Within r2SCAN ΔSCF, a vacancy of Ge next to interstitial H in diamond-cubic Ge [Fd-3m] (at the measured lattice, charge -3, atom: Ge with 4 Ge at 2.49 to 3.18 Å, 2.0 Å from the defect) (remark: such values missed their lab check; one k-point can split like atoms by about 0.3 eV) is found to have a Ge 2p core-level binding energy shift from the defect-free crystal of -1.26 eV, a Ge 2p initial-state CLS vs. defect-free bulk of -1.26 eV and a core-hole screening component of the germanium 2p XPS chemical shift vs. the defect-free crystal of 0.00 eV.